Simulation summary

[HSE06 hybrid DFT] monoclinic Y4La2O9 (#12): theoretical Eg = 4.96 eV